Calculated properties

bare W(110), one impact of a neutral 5 eV Cl atom, incident along the normal, aimed at a point 0.1 Å from the highest W atom, on a line that passes 0.10 Å from W at the top and 1.48 Å from W 2.1 Å below the top, slab at 0 K, depths below the host's highest atom, negative above it by r²SCAN molecular dynamics (remark: one trajectory, not a mean) → instantaneous penetration depth of the projectile at 1.3 fs -3.57 Å, instantaneous penetration depth of the projectile at 11.5 fs -2.94 Å, instantaneous penetration depth of the projectile at 21 fs -2.31 Å, instantaneous penetration depth of the projectile at 33.6 fs -1.69 Å, instantaneous penetration depth of the projectile at 37.1 fs -1.73 Å, instantaneous penetration depth of the projectile at 50.1 fs -2.35 Å
Si(100)-2×1 fully covered by Br-Si-Si-Br dimers, one impact of a neutral 25 eV Ar atom, incident along the normal, aimed at a point 0.1 Å from the highest Si atom, on a line that passes 0.77 Å from Br 2.1 Å above the top and 0.10 Å from Si at the top, slab at 0 K, depths below the host's highest atom, negative above it by r²SCAN molecular dynamics (remark: one trajectory, not a mean) → instantaneous penetration depth of the projectile at 1.2 fs -5.87 Å, instantaneous penetration depth of the projectile at 7.1 fs -5.22 Å, instantaneous penetration depth of the projectile at 13 fs -4.57 Å, instantaneous penetration depth of the projectile at 19.2 fs -3.93 Å, instantaneous penetration depth of the projectile at 26.9 fs -3.33 Å, instantaneous penetration depth of the projectile at 28.7 fs -3.25 Å
bare Pt(111), one impact of a neutral 6.8 eV Xe atom, incident at 45° from the normal, on a line that passes 1.71 Å from Pt at the top and 0.47 Å from Pt at the top, slab at 0 K, depths below the host's highest atom, negative above it by r²SCAN molecular dynamics (remark: one trajectory, not a mean) → instantaneous penetration depth of the projectile at 112.7 fs -2.02 Å, instantaneous penetration depth of the projectile at 134.2 fs -1.91 Å, instantaneous penetration depth of the projectile at 188.1 fs -2.31 Å, instantaneous penetration depth of the projectile at 238.8 fs -3.05 Å, instantaneous penetration depth of the projectile at 289 fs -3.80 Å, instantaneous penetration depth of the projectile at 339.5 fs -4.56 Å